First-principles data

the aqueous oxidation of the Si-Sn bond of SiH2(OH)-SnH3 (a cluster model of SiGeSn) by H2O2, 3 further explicit waters, etchant at 1 mol/L, multistep oxidation
functional: PBE0-D3(BJ)/SMD//B3LYP-D4
remark: this method missed its lab check
Gibbs energy of the first intermediate relative to the separated reactants (adduct, 25 °C): 70.2 kJ/mol
Gibbs energy of the second intermediate relative to the separated reactants (adduct, 25 °C): 39.0 kJ/mol
Gibbs energy of the third transition state relative to the separated reactants (Sn-O forms, Si-Sn breaks, O-O breaks and H transfer, 25 °C): 62.3 kJ/mol

reaction Si(OH)3-SiH2OH + F⁻ (Si-Si cleavage, aqueous, Si cluster model), 3 additional explicit H₂O, etchant at 1 mol L⁻¹, associative reaction path
functional: DLPNO-CCSD(T)/CBS//B3LYP-D4 plus ωB97M-V/SMD solvation
remark: this method missed its lab check
Gibbs energy of the first intermediate relative to the separated reactants (adduct, 25 °C): 23.0 kJ/mol
Gibbs energy of the third transition state relative to the separated reactants (H transfer, 25 °C): 37.5 kJ/mol

Ge-Sn bond oxidation in an aqueous medium with H2O2 as the oxidizing agent (GeSn represented by a GeF3-SnH3 cluster), 3 extra explicit H2O, [etchant] = 1 M, multistep oxidation pathway
functional: PBE0-D3(BJ)/SMD//B3LYP-D4
remark: this method missed its lab check
Gibbs energy of the first intermediate relative to the separated reactants (adduct, 25 °C): 30.9 kJ/mol
Gibbs energy of the second transition state relative to the separated reactants (Sn-O forms, Ge-Sn breaks and Ge-O breaks, 25 °C): 79.4 kJ/mol
Gibbs energy of the second intermediate relative to the separated reactants (with the bond broken and nothing in its place, 25 °C): 31.3 kJ/mol
Gibbs energy of the third transition state relative to the separated reactants (Sn-O forms and Sn-O breaks, 25 °C): 72.0 kJ/mol
Gibbs energy of the third intermediate relative to the separated reactants (with the bond broken and nothing in its place, 25 °C): 44.8 kJ/mol

rupture of the Si–O linkage of SiF3-OSiH3 (a molecular model of SiO2) on attack by HF together with H3PO4 in water, 3 more waters included explicitly, 1 mol dm⁻³ etchant with its components already associated, proceeds associatively
functional: LC-ωPBE-D3(BJ)/SMD//B3LYP-D4
remark: this method missed its lab check
Gibbs energy of the first intermediate relative to the separated reactants (adduct, 25 °C): -3.9 kJ/mol